DFT results

Crystal  Case  Method  Remark  Impurity segregation energy at its preferred segregation site, relative to its preferred site in bulk rhodium (negative if bound) [eV]
fluorine impurity at the Σ5 (310)[001] symmetric tilt boundary in fcc rhodium  solute concentration per unit boundary area: 1.09 nm⁻²  RPBE  the same calculation in r2SCAN missed its lab check  -1.33